Relaxed structures from a DFT study of N at the coincidence interface of Cu(001) with TiN(001)

They can include metastable forms and reference structures, such as a clean host or a free molecule. Learned potentials proposed many of the starting structures, and made any amorphous part.

A periodic cell (Cu104N37Ti36), relaxed in r2SCAN with the first 31 atoms held:
177
Lattice="-7.5849 5.0566 0 -5.0566 -7.5849 0 3.7924 -2.5283 23.6599" pbc="T T T"
Ti -2.956 -7.203 19.231
Ti -5.434 -5.484 19.231
N -3.381 -5.057 19.236
Ti -1.305 -4.626 19.229
Ti -8.009 -3.838 19.235
Ti -3.754 -2.96 19.229
N -1.678 -2.529 19.236
Ti 0.374 -2.102 19.231
N 2.525 -1.682 19.234
Ti -2.104 -0.383 19.231
N -0.001 -0.001 19.191
Ti -4.635 1.309 19.235
N -2.529 1.681 19.234
N -0.866 -6.723 19.313
N 0.861 -4.191 19.315
N -5.921 -3.395 19.315
Ti -6.322 -1.265 19.269
N -4.193 -0.863 19.313
Cu -1.182 -6.408 21.412
Cu 1.172 -3.877 21.412
Cu -6.232 -3.709 21.412
Cu -3.877 -1.178 21.412
Cu -6.346 -6.317 21.674
Cu -3.788 -6.297 21.678
Cu -1.272 -1.289 21.678
Cu 1.286 -1.269 21.674
Cu -1.25 -8.886 21.751
Cu -3.756 -3.778 21.751
Cu -1.303 -3.808 21.751
Cu -3.809 1.3 21.751
Cu -6.322 -1.265 21.855
Cu -7.633 -3.771 1.546
Cu -5.096 1.278 1.536
Cu -2.567 1.283 1.542
Cu -5.112 -6.311 1.552
Cu -10.156 -3.781 1.551
Cu -5.094 -3.783 1.573
Cu -2.573 -3.775 1.572
Cu -7.626 -1.259 1.558
Cu -2.583 -1.258 1.569
Cu -10.144 -1.242 1.574
Cu -5.102 -1.238 1.555
Cu -7.638 1.292 1.569
Cu -7.623 3.81 1.561
Cu -6.395 -5.033 3.337
Cu -11.437 -2.504 3.344
Cu -6.382 0.028 3.337
Cu -3.852 0.04 3.34
Cu -6.375 2.546 3.339
Cu -3.851 2.549 3.337
Cu -3.862 -5.041 3.356
Cu -8.908 -2.51 3.361
Cu -6.386 -2.504 3.358
Cu -3.865 -2.493 3.369
Cu -1.333 -2.5 3.376
Cu -8.906 0.021 3.365
Cu -1.339 0.019 3.35
Cu -5.172 -6.299 5.116
Cu -10.186 -3.785 5.136
Cu -7.667 -3.791 5.148
Cu -5.168 -3.772 5.132
Cu -2.627 -3.77 5.132
Cu -10.206 -1.25 5.145
Cu -7.64 -1.221 5.149
Cu -5.15 -1.19 5.144
Cu -0.06 -1.242 5.124
Cu -7.633 1.285 5.143
Cu -5.122 1.3 5.116
Cu -2.635 -1.177 5.162
Cu -2.621 1.315 5.174
Cu -3.939 -2.453 6.841
Cu -1.344 -2.467 6.839
Cu -3.909 -7.618 6.902
Cu -3.991 -5.07 6.892
Cu -8.907 -2.512 6.874
Cu -6.419 -2.508 6.934
Cu -8.946 0.034 6.893
Cu -1.346 0.083 6.934
Cu -8.915 -4.972 7.037
Cu -6.463 -5.024 7.039
Cu -6.385 0.05 7.028
Cu -6.425 2.562 6.995
Cu -3.906 0.127 7.086
N -5.125 1.476 7.988
Cu -2.617 -6.408 8.491
Cu -2.824 -3.721 8.492
Cu -2.553 -1.205 8.553
Cu -7.973 1.374 8.73
Cu -5.163 -6.379 8.772
Cu -7.721 -3.573 8.754
Cu -5.14 -1.602 8.799
Cu -0.068 -1.249 8.788
Cu -7.651 -1.099 8.783
Cu -5.294 -3.98 8.997
Cu -5.06 3.251 9.307
Cu -2.553 1.562 9.354
Cu -5.909 0.634 9.596
Cu -3.258 -5.12 10.323
Cu -1.82 -2.591 10.328
Cu -9.045 -2.144 10.407
Cu -3.797 -0.506 10.401
Cu -3.868 -7.527 10.483
Cu -1.367 -0.218 10.686
Cu -0.823 -4.79 10.922
Cu -4.174 -2.921 10.942
Cu -5.565 -5.437 11.039
Cu 0.566 -2.348 10.959
Cu -6.389 -1.459 10.964
Cu -7.757 -4.061 11.066
Cu -4.435 1.697 11.113
Ti -5.006 -7.599 13.002
N -2.92 -7.183 12.981
N -5.452 -5.493 13.013
Ti -3.324 -5.098 12.955
N -1.213 -4.662 12.955
Ti -10.096 -4.144 12.997
N -7.964 -3.803 13.011
Ti -5.871 -3.38 13.035
N -3.772 -2.961 12.962
Ti -1.656 -2.526 12.951
N 0.467 -2.129 12.976
Ti -8.4 -1.695 13
N -6.29 -1.285 12.979
Ti -4.185 -0.868 12.986
N -2.055 -0.434 12.958
Ti -6.674 0.808 12.996
N -4.598 1.242 13.013
Ti -2.48 1.602 13.009
N -3.343 -5.066 15.017
N -10.091 -4.222 15.033
N -1.659 -2.544 15.012
N -4.191 -0.859 15.046
N 0.025 -0.016 15.03
N -6.716 0.83 15.042
N -2.502 1.669 15.039
Ti -2.917 -7.164 15.092
Ti -5.451 -5.486 15.075
Ti -1.24 -4.641 15.063
Ti -7.987 -3.812 15.073
N -5.874 -3.382 15.059
Ti -3.757 -2.967 15.069
Ti 0.446 -2.133 15.058
N -8.399 -1.694 15.054
Ti -6.297 -1.272 15.095
Ti -2.086 -0.447 15.079
Ti -4.607 1.258 15.07
Ti -2.521 -9.27 17.157
N -2.938 -7.17 17.196
Ti -0.828 -6.743 17.185
N -5.464 -5.482 17.187
Ti -3.351 -5.068 17.16
N -1.25 -4.639 17.186
Ti 0.854 -4.228 17.181
N -7.992 -3.796 17.198
Ti -5.886 -3.368 17.184
N -3.783 -2.956 17.188
Ti -1.684 -2.53 17.155
N 0.427 -2.115 17.183
N -6.31 -1.27 17.221
Ti -4.207 -0.851 17.186
N -2.098 -0.427 17.189
Ti 0.009 -0.007 17.156
N -4.628 1.257 17.195
Ti -2.519 1.67 17.16
Cu -2.533 -7.553 23.397
Cu -0.02 -7.599 23.441
Cu -2.531 -5.076 23.443
Cu -0.048 -5.058 23.433
Cu -7.574 -5.028 23.441
Cu -5.104 -5.033 23.396
Cu -5.055 -2.52 23.438
Cu -2.576 -2.487 23.434
Cu 0.001 -2.537 23.401
Cu 2.473 -2.546 23.433
Cu -5.086 0.033 23.437
Cu -2.566 -0.014 23.4
Cu -0.021 0.01 23.423

A slab (Cu104N37Ti36), relaxed in r2SCAN with the first 31 atoms held:
177
Lattice="-7.5849 5.0566 0 -5.0566 -7.5849 0 0 0 35.75" pbc="T T F"
Ti -5.434 -5.484 12.796
N -3.381 -5.057 12.801
Ti -8.009 -3.838 12.8
Ti -3.754 -2.96 12.795
Ti -10.541 -2.147 12.797
Ti -6.322 -1.265 12.835
Ti -2.104 -0.383 12.797
N -0.001 -0.001 12.756
Ti -8.89 0.43 12.795
Ti -4.635 1.309 12.8
N -2.529 1.681 12.799
N -9.263 2.527 12.801
Ti -7.211 2.954 12.796
N -5.06 3.374 12.799
N -5.921 -3.395 12.881
N -8.451 -1.667 12.879
N -4.193 -0.863 12.879
N -6.724 0.865 12.881
Cu -6.232 -3.709 14.977
Cu -8.767 -1.352 14.977
Cu -3.877 -1.178 14.977
Cu -6.413 1.179 14.977
Cu -6.346 -6.317 15.24
Cu -1.272 -1.289 15.243
Cu -11.373 -1.241 15.243
Cu -6.299 3.787 15.24
Cu -8.835 -3.83 15.317
Cu -3.756 -3.778 15.316
Cu -8.888 1.248 15.316
Cu -3.809 1.3 15.317
Cu -6.322 -1.265 15.42
N -5.481 -5.48 6.497
N -8.009 -3.792 6.499
N -3.796 -2.951 6.499
N -10.537 -2.107 6.498
N -6.323 -1.265 6.51
N -2.108 -0.423 6.498
N -8.849 0.42 6.499
N -4.637 1.261 6.5
N -7.164 2.949 6.498
Ti -1.691 -2.53 6.649
Ti -10.955 -0.001 6.649
Ti -0.002 -0.001 6.64
Ti -2.531 1.688 6.649
Ti -5.058 3.366 6.649
Ti -5.899 -3.368 6.661
Ti -8.425 -1.689 6.661
Ti -4.22 -0.842 6.661
Ti -6.746 0.837 6.661
N -5.9 -3.369 8.628
N -1.689 -2.529 8.606
N -8.426 -1.688 8.629
N -4.219 -0.843 8.629
N -10.956 -0.002 8.605
N -0.002 -0.001 8.594
N -6.745 0.839 8.628
N -2.529 1.686 8.606
N -5.059 3.368 8.606
Ti -5.478 -5.475 8.655
Ti -8.005 -3.792 8.66
Ti -3.796 -2.948 8.66
Ti -10.532 -2.11 8.656
Ti -6.323 -1.265 8.675
Ti -2.113 -0.421 8.656
Ti -8.85 0.417 8.66
Ti -4.64 1.261 8.66
Ti -7.167 2.944 8.655
Ti -5.904 -3.371 10.73
Ti -1.688 -2.527 10.706
Ti -8.428 -1.686 10.731
Ti -4.217 -0.844 10.731
Ti -10.957 -0.004 10.706
Ti -0.002 -0.001 10.709
Ti -6.741 0.841 10.73
Ti -2.529 1.685 10.708
Ti -5.06 3.369 10.707
N -5.477 -5.478 10.764
N -8.006 -3.791 10.776
N -3.796 -2.949 10.774
N -10.535 -2.111 10.765
N -6.322 -1.265 10.804
N -2.111 -0.42 10.765
N -8.849 0.419 10.774
N -4.639 1.261 10.776
N -7.168 2.948 10.764
Cu -7.553 -5.036 16.999
Cu -5.081 -5.043 16.96
Cu -7.584 -2.553 17
Cu -10.1 -2.506 16.962
Cu -5.032 -2.526 16.998
Cu -2.551 -2.498 17.003
Cu -10.093 -0.032 17.004
Cu -7.612 -0.003 17
Cu -5.062 0.025 17
Cu -2.545 -0.024 16.96
Cu -0.001 0 16.987
Cu -7.563 2.514 16.963
Cu -5.09 2.507 17.001
Cu -6.325 -6.327 18.769
Cu -8.861 -3.797 18.778
Cu -6.311 -3.79 18.787
Cu -3.791 -3.806 18.779
Cu -11.387 -1.261 18.77
Cu -8.847 -1.276 18.789
Cu -6.321 -1.265 18.78
Cu -3.797 -1.252 18.789
Cu -1.259 -1.264 18.77
Cu -8.854 1.277 18.777
Cu -6.331 1.261 18.788
Cu -3.779 1.268 18.775
Cu -6.319 3.799 18.772
Cu -7.581 -5.054 20.572
Cu -5.061 -5.063 20.572
Cu -10.121 -2.524 20.567
Cu -7.585 -2.536 20.571
Cu -5.052 -2.529 20.569
Cu -2.531 -2.525 20.566
Cu -10.112 -0.002 20.569
Cu -7.591 0.001 20.567
Cu -5.055 0.008 20.571
Cu -2.523 -0.001 20.572
Cu -0.002 0.002 20.572
Cu -7.583 2.536 20.568
Cu -5.056 2.525 20.567
Cu -6.319 -1.262 22.345
Cu -6.322 -6.321 22.364
Cu -8.854 -3.793 22.352
Cu -6.317 -3.794 22.36
Cu -3.791 -3.794 22.352
Cu -11.381 -1.263 22.358
Cu -8.848 -1.268 22.355
Cu -3.793 -1.262 22.356
Cu -1.264 -1.262 22.358
Cu -8.851 1.268 22.351
Cu -6.323 1.267 22.354
Cu -3.787 1.267 22.356
Cu -6.318 3.795 22.355
Cu -10.113 -2.529 24.148
Cu -7.581 -2.532 24.14
Cu -5.053 -2.525 24.145
Cu -2.531 -2.527 24.146
Cu -10.114 0 24.142
Cu -7.584 0 24.134
Cu -5.053 0.004 24.142
Cu -7.586 2.534 24.143
Cu -5.056 2.53 24.147
Cu -7.584 -5.053 24.153
Cu -5.057 -5.057 24.154
Cu -2.527 0.003 24.154
Cu 0 0.001 24.155
Cu -6.321 -6.319 25.944
Cu -8.842 -3.797 25.95
Cu -6.314 -3.773 25.947
Cu -3.797 -3.799 25.949
Cu -11.36 -1.268 25.947
Cu -8.84 -1.265 25.93
Cu -6.318 -1.255 25.929
Cu -1.269 -1.279 25.948
Cu -8.849 1.259 25.929
Cu -6.327 1.267 25.931
Cu -3.806 1.273 25.949
Cu -3.787 -1.253 25.951
Cu -6.326 3.799 25.95
Cu -2.543 -2.565 27.678
Cu -10.073 -2.542 27.678
Cu -7.572 -2.504 27.672
Cu -5.04 -2.488 27.678
Cu -10.089 -0.01 27.669
Cu -7.584 0.002 27.669
Cu -5.077 0.012 27.671
Cu -7.595 2.509 27.673
Cu -5.094 2.545 27.678
Cu -7.647 -5.01 27.756
Cu -5.012 -4.989 27.755
Cu -12.575 -2.569 27.753
Cu -2.568 -0.063 27.757
N -6.319 -6.317 28.109

A slab (Cu105N37Ti36), relaxed in r2SCAN with the first 31 atoms held:
178
Lattice="-7.5849 5.0566 0 -5.0566 -7.5849 0 0 0 35.75" pbc="T T F"
Ti -5.434 -5.484 12.796
N -3.381 -5.057 12.801
Ti -8.009 -3.838 12.8
Ti -3.754 -2.96 12.795
Ti -10.541 -2.147 12.797
Ti -6.322 -1.265 12.835
Ti -2.104 -0.383 12.797
N -0.001 -0.001 12.756
Ti -8.89 0.43 12.795
Ti -4.635 1.309 12.8
N -2.529 1.681 12.799
N -9.263 2.527 12.801
Ti -7.211 2.954 12.796
N -5.06 3.374 12.799
N -5.921 -3.395 12.881
N -8.451 -1.667 12.879
N -4.193 -0.863 12.879
N -6.724 0.865 12.881
Cu -6.232 -3.709 14.977
Cu -8.767 -1.352 14.977
Cu -3.877 -1.178 14.977
Cu -6.413 1.179 14.977
Cu -6.346 -6.317 15.24
Cu -1.272 -1.289 15.243
Cu -11.373 -1.241 15.243
Cu -6.299 3.787 15.24
Cu -8.835 -3.83 15.317
Cu -3.756 -3.778 15.316
Cu -8.888 1.248 15.316
Cu -3.809 1.3 15.317
Cu -6.322 -1.265 15.42
N -5.481 -5.481 6.498
N -8.009 -3.793 6.499
N -3.796 -2.952 6.499
N -10.537 -2.108 6.498
N -6.323 -1.266 6.511
N -2.108 -0.424 6.498
N -8.85 0.419 6.499
N -4.637 1.26 6.5
N -7.165 2.948 6.497
Ti -1.691 -2.531 6.649
Ti -10.955 -0.002 6.649
Ti -0.002 -0.002 6.64
Ti -2.531 1.687 6.649
Ti -5.058 3.365 6.649
Ti -5.899 -3.369 6.661
Ti -8.425 -1.69 6.661
Ti -4.22 -0.843 6.661
Ti -6.746 0.836 6.661
N -5.9 -3.37 8.628
N -1.69 -2.529 8.605
N -8.426 -1.689 8.629
N -4.219 -0.843 8.628
N -10.956 -0.003 8.605
N -0.002 -0.002 8.594
N -6.745 0.838 8.628
N -2.53 1.685 8.606
N -5.059 3.368 8.606
Ti -5.479 -5.475 8.656
Ti -8.005 -3.793 8.66
Ti -3.796 -2.948 8.66
Ti -10.532 -2.111 8.655
Ti -6.323 -1.266 8.675
Ti -2.114 -0.422 8.656
Ti -8.85 0.417 8.66
Ti -4.64 1.261 8.66
Ti -7.167 2.943 8.655
Ti -5.904 -3.371 10.729
Ti -1.689 -2.526 10.706
Ti -8.428 -1.687 10.731
Ti -4.217 -0.845 10.732
Ti -10.957 -0.005 10.706
Ti -0.001 -0.001 10.709
Ti -6.741 0.84 10.729
Ti -2.529 1.685 10.707
Ti -5.06 3.369 10.707
N -5.477 -5.478 10.764
N -8.006 -3.792 10.775
N -3.797 -2.95 10.773
N -10.535 -2.111 10.765
N -6.323 -1.265 10.804
N -2.111 -0.42 10.765
N -8.849 0.418 10.774
N -4.639 1.261 10.776
N -7.169 2.947 10.764
Cu -7.553 -5.033 17.001
Cu -5.082 -5.041 16.963
Cu -7.584 -2.551 17
Cu -10.1 -2.505 16.965
Cu -5.033 -2.525 16.998
Cu -2.551 -2.495 17
Cu -10.093 -0.03 17.004
Cu -7.61 -0.001 17
Cu -5.062 0.026 17
Cu -2.545 -0.022 16.962
Cu -0.002 0 16.991
Cu -7.564 2.515 16.962
Cu -5.091 2.508 17.003
Cu -6.326 -6.324 18.774
Cu -8.861 -3.794 18.778
Cu -6.312 -3.784 18.791
Cu -3.791 -3.799 18.778
Cu -11.385 -1.258 18.77
Cu -8.845 -1.271 18.789
Cu -6.32 -1.262 18.784
Cu -3.798 -1.251 18.79
Cu -1.262 -1.265 18.773
Cu -8.854 1.281 18.781
Cu -6.333 1.263 18.793
Cu -3.783 1.27 18.78
Cu -6.321 3.801 18.773
Cu -5.058 -7.579 20.57
Cu -7.584 -5.05 20.572
Cu -5.058 -5.058 20.569
Cu -10.122 -2.52 20.567
Cu -7.588 -2.528 20.577
Cu -5.051 -2.526 20.577
Cu -2.535 -2.523 20.577
Cu -10.114 0.002 20.57
Cu -7.593 0.003 20.572
Cu -5.056 0.01 20.575
Cu -2.522 0.001 20.575
Cu -7.585 2.541 20.573
Cu -5.059 2.532 20.573
Cu -6.321 -1.257 22.349
Cu -6.321 -6.314 22.364
Cu -8.853 -3.784 22.355
Cu -6.319 -3.789 22.358
Cu -3.793 -3.79 22.364
Cu -11.381 -1.258 22.363
Cu -8.854 -1.259 22.364
Cu -3.795 -1.257 22.363
Cu -1.266 -1.258 22.361
Cu -8.851 1.272 22.354
Cu -6.326 1.27 22.356
Cu -3.788 1.268 22.355
Cu -6.321 3.8 22.364
Cu -7.588 -5.045 24.148
Cu -10.113 -2.523 24.146
Cu -7.576 -2.522 24.144
Cu -7.585 0.008 24.146
Cu -5.055 2.527 24.141
Cu -5.062 -5.046 24.156
Cu -5.057 -2.516 24.152
Cu -2.531 -2.518 24.156
Cu -10.113 0.014 24.151
Cu -5.059 0.007 24.153
Cu -2.533 0.004 24.154
Cu -0.007 0.004 24.153
Cu -7.589 2.529 24.151
Cu -8.855 -3.773 25.934
Cu -11.379 -1.261 25.922
Cu -8.855 -1.256 25.932
Cu -6.334 -1.251 25.948
Cu -3.795 -1.255 25.949
Cu -3.79 1.288 25.947
Cu -6.315 3.797 25.93
Cu -6.329 -6.318 25.951
Cu -6.311 -3.781 25.957
Cu -3.799 -3.799 25.95
Cu -1.247 -1.259 25.954
Cu -8.861 1.273 25.957
Cu -6.317 1.263 25.95
Cu -5.097 -5.07 27.714
Cu -7.585 -5.006 27.681
Cu -10.091 -2.541 27.701
Cu -7.596 -2.511 27.673
Cu -10.103 0.008 27.704
Cu -7.614 0.018 27.681
Cu -7.549 2.51 27.682
Cu -5.052 2.55 27.674
Cu -7.583 5.031 27.699
Cu -5.098 -2.576 27.76
Cu -2.464 -2.549 27.757
Cu -5.121 0.053 27.76
Cu -2.496 0.08 27.757
N -3.794 -1.25 28.13
Cu -11.374 -1.276 29.263

A slab (Cu105N37Ti36), relaxed in r2SCAN with the first 31 atoms held:
178
Lattice="-7.5849 5.0566 0 -5.0566 -7.5849 0 0 0 35.75" pbc="T T F"
Ti -5.434 -5.484 12.796
N -3.381 -5.057 12.801
Ti -8.009 -3.838 12.8
Ti -3.754 -2.96 12.795
Ti -10.541 -2.147 12.797
Ti -6.322 -1.265 12.835
Ti -2.104 -0.383 12.797
N -0.001 -0.001 12.756
Ti -8.89 0.43 12.795
Ti -4.635 1.309 12.8
N -2.529 1.681 12.799
N -9.263 2.527 12.801
Ti -7.211 2.954 12.796
N -5.06 3.374 12.799
N -5.921 -3.395 12.881
N -8.451 -1.667 12.879
N -4.193 -0.863 12.879
N -6.724 0.865 12.881
Cu -6.232 -3.709 14.977
Cu -8.767 -1.352 14.977
Cu -3.877 -1.178 14.977
Cu -6.413 1.179 14.977
Cu -6.346 -6.317 15.24
Cu -1.272 -1.289 15.243
Cu -11.373 -1.241 15.243
Cu -6.299 3.787 15.24
Cu -8.835 -3.83 15.317
Cu -3.756 -3.778 15.316
Cu -8.888 1.248 15.316
Cu -3.809 1.3 15.317
Cu -6.322 -1.265 15.42
N -6.72 3.609 5.412
N -5.483 -5.494 6.498
Ti -10.117 -4.184 6.543
N -8.022 -3.799 6.502
N -3.816 -2.953 6.493
Ti -12.61 -2.518 6.536
N -6.318 -1.284 6.504
N -2.114 -0.432 6.495
N -8.855 0.414 6.518
N -4.644 1.255 6.497
N -7.229 2.853 6.472
N -10.475 -2.012 6.578
Ti -2.533 1.683 6.638
Ti -5.887 -3.349 6.659
Ti -1.792 -2.57 6.658
Ti -8.434 -1.69 6.681
Ti -4.219 -0.839 6.665
Ti -10.954 -0.01 6.669
Ti -6.747 0.731 6.671
N -3.373 -5.06 8.618
N -5.903 -3.373 8.624
N -1.694 -2.531 8.611
N -8.429 -1.691 8.641
N -4.217 -0.839 8.629
Ti -2.087 -0.422 8.644
N -0.004 -0.002 8.577
N -6.746 0.836 8.633
Ti -4.651 1.284 8.649
N -2.532 1.684 8.597
Ti -7.157 2.963 8.636
N -5.059 3.366 8.588
Ti -5.478 -5.494 8.659
Ti -8.022 -3.798 8.665
Ti -3.793 -2.946 8.668
Ti -10.549 -2.136 8.663
Ti -6.325 -1.262 8.682
Ti -8.843 0.426 8.672
Ti -3.376 -5.057 10.713
Ti -5.911 -3.38 10.728
Ti -1.687 -2.528 10.7
Ti -8.423 -1.687 10.739
Ti -4.218 -0.845 10.73
Ti -0.008 0.001 10.722
Ti -6.744 0.841 10.723
Ti -2.528 1.686 10.699
N -7.168 2.95 10.746
Ti -5.057 3.365 10.723
N -5.476 -5.483 10.762
N -8.012 -3.793 10.774
N -3.801 -2.95 10.779
N -10.536 -2.113 10.765
N -6.322 -1.269 10.809
N -2.112 -0.42 10.762
N -8.85 0.417 10.779
N -4.639 1.261 10.772
Cu -7.554 -5.035 16.999
Cu -5.082 -5.043 16.961
Cu -7.584 -2.554 16.997
Cu -10.101 -2.506 16.962
Cu -5.034 -2.526 16.998
Cu -2.552 -2.497 17
Cu -10.093 -0.032 17.001
Cu -7.612 -0.004 16.998
Cu -5.062 0.024 17.001
Cu -2.546 -0.024 16.963
Cu -0.003 -0.001 16.988
Cu -7.564 2.513 16.961
Cu -5.091 2.505 17.001
Cu -6.326 -6.327 18.77
Cu -8.862 -3.797 18.776
Cu -6.314 -3.789 18.787
Cu -3.792 -3.806 18.776
Cu -11.386 -1.262 18.767
Cu -8.847 -1.276 18.787
Cu -6.324 -1.266 18.782
Cu -3.798 -1.255 18.79
Cu -1.26 -1.269 18.771
Cu -8.855 1.277 18.777
Cu -6.335 1.259 18.79
Cu -3.782 1.268 18.778
Cu -6.32 3.798 18.77
Cu -7.583 -5.055 20.572
Cu -5.06 -5.064 20.568
Cu -10.123 -2.525 20.567
Cu -7.59 -2.535 20.575
Cu -5.053 -2.533 20.572
Cu -2.534 -2.53 20.572
Cu -10.114 -0.005 20.568
Cu -7.597 -0.001 20.572
Cu -5.059 0.005 20.569
Cu -2.522 -0.003 20.569
Cu -0.001 0.001 20.567
Cu -7.585 2.535 20.572
Cu -5.061 2.527 20.569
Cu -6.325 -1.265 22.343
Cu -3.791 1.263 22.349
Cu -6.321 -6.322 22.362
Cu -8.857 -3.792 22.353
Cu -6.32 -3.795 22.358
Cu -3.794 -3.8 22.359
Cu -11.382 -1.264 22.363
Cu -8.855 -1.268 22.363
Cu -3.796 -1.264 22.353
Cu -1.264 -1.265 22.356
Cu -8.855 1.265 22.353
Cu -6.325 1.264 22.354
Cu -6.323 3.796 22.362
Cu -7.593 -5.054 24.144
Cu -7.583 -2.531 24.143
Cu -5.06 -2.526 24.141
Cu -2.531 -2.526 24.144
Cu -7.586 -0.002 24.141
Cu -5.061 -0.001 24.14
Cu -2.534 -0.001 24.142
Cu -7.59 2.524 24.145
Cu -5.06 2.523 24.141
Cu -5.062 -5.056 24.154
Cu -10.115 -2.531 24.154
Cu -10.113 0 24.153
Cu -0.005 -0.002 24.154
Cu -6.327 -6.32 25.94
Cu -8.858 -3.789 25.944
Cu -6.319 -3.796 25.944
Cu -3.795 -3.792 25.941
Cu -11.381 -1.264 25.938
Cu -8.85 -1.267 25.942
Cu -6.322 -1.266 25.937
Cu -3.796 -1.262 25.937
Cu -1.264 -1.262 25.944
Cu -8.857 1.259 25.944
Cu -6.326 1.26 25.937
Cu -3.797 1.264 25.936
Cu -6.324 3.79 25.941
Cu -7.603 -5.055 27.674
Cu -5.088 -5.032 27.705
Cu -10.091 -2.554 27.705
Cu -7.574 -2.532 27.675
Cu -5.055 -2.518 27.674
Cu -2.53 -2.515 27.674
Cu -10.093 0.025 27.705
Cu -7.578 -0.006 27.675
Cu -5.06 -0.001 27.672
Cu -2.542 0.003 27.675
Cu -0.028 -0.028 27.703
Cu -7.591 2.514 27.676
Cu -5.066 2.516 27.673
Cu -11.385 -1.266 29.24
